Simulation summary

## ordered RuSe$_{1.5}$S$_{0.5}$ (R$\bar{3}$, No. 148), (10$\bar{1}$1) surface
r²SCAN+rVV10 results
surface energy: 1.3 J/m2

## ThTc$_{2}$SiC (Cmcm, No. 63), (130) surface
r2SCAN meta-GGA results
surface energy: 2.0 J/m2

## Li$_{7}$MgCu$_{4}$Ge$_{4}$ (P$\bar{4}$3m, No. 215), (110) surface
DFT (PBEsol) results
surface energy: 1.0 J/m2

## Sr6Mg23In (Fm-3m), (100) surface, another cut
r2SCAN meta-GGA results
surface energy: 0.7 J/m2

## KNbB$_{2}$O$_{6}$ (Pmn2$_{1}$, No. 31), (010) surface
r2SCAN meta-GGA results
surface energy: 0.4 J/m2

## GaAlTiO$_{5}$ (Amm2, No. 38), (101) surface
r2SCAN meta-GGA results
surface energy: 1.0 J/m2

## Sc$_{2}$SiS (I4$_{1}$/amd, No. 141), (100) surface
r2SCAN meta-GGA results
surface energy: 0.8 J/m2

## CsHgAlSe3 (C2/c), (021) surface
r2SCAN meta-GGA results
surface energy: 0.2 J/m2

## Bi$_{2}$Mo$_{3}$Te$_{3}$ (C2/m, No. 12), (10$\bar{1}$) surface
r²SCAN+rVV10 results
surface energy: 0.3 J/m2

## ordered Ge$_{0.25}$Si$_{0.75}$C (I$\bar{4}$2m, No. 121), (100) surface
r2SCAN meta-GGA results
surface energy: 2.9 J/m2

## Cs2LiAs7 (R3m), (10-11) surface
r²SCAN+rVV10 results
remark: may be polar
surface energy: 0.3 J/m2

## Y$_{2}$Te$_{3}$S$_{2}$ (Cmcm, No. 63), (110) surface
r2SCAN meta-GGA results
surface energy: 0.1 J/m2

## V$_{3}$W (Pm$\bar{3}$n, No. 223), (221) surface
r2SCAN meta-GGA results
surface energy: 3.0 J/m2

## α-germanium, (100) surface
r2SCAN meta-GGA results
surface energy: 1.1 J/m2
measured: Ge (Fd-3m): surface energy = 1.06 J/m² ({111} implied)

## TaMoRe$_{2}$ (Fm$\bar{3}$m, No. 225), (221) surface
r2SCAN meta-GGA results
surface energy: 3.3 J/m2

## Pa$_{3}$C (Immm, No. 71), (011) surface
r²SCAN+rVV10 results
surface energy: 1.8 J/m2